Computed values

CoNi4Pd3 [I4/mmm]; DFT (r2SCAN); net magnetic moment: 0.78 μB/atom